compound; space group; case; functional; near-Fermi-level density of states (DOS, window half-width ≈ 0.2 eV) [states/eV per atom]
ZnRh5Mo4; P4/mmm, #123; (110)-oriented surface, 5.8 Å slab; HSE06; 0.719